Calculations on Ga4N3F3 [Cm, #8] with PBEsol (remark: doubtful) yield a harmonic average of the effective mass of holes over crystal directions of 4.358 m0.

With HSE06, we obtain for Mg2Hf2SbAs [Cmcm, #63] ((001) plane strained biaxially by -0.5%) a volume of 21.4 Å³ per atom.

With PBEsol+DMFT, we obtain for Mn3Ge [Pm-3n, #223] (with the lattice vectors of Mo3Ge) a calculated bandgap energy of 0.00 eV. Measurements on unstrained Mn3Ge (phase not stated) find a band gap of 0 eV (a metal, no gap).

With PBEsol, we obtain for Cs2MnBr4 [I4/mmm] (on the lattice of Cs2MnCl4) an elastic modulus C44 of -4.79 GPa and a maximum spin magnetic moment on a single atom of 4.386 μB.